Br8In2RbTa (space group #10) | HSE06 | calculated band gap 0.89 eV
As2SSc6 (space group #12) | r2SCAN | electrons per atom (filled shells, S 3p) 4.7 | band centre from the Fermi level (filled shells, S 3p) -5.65 eV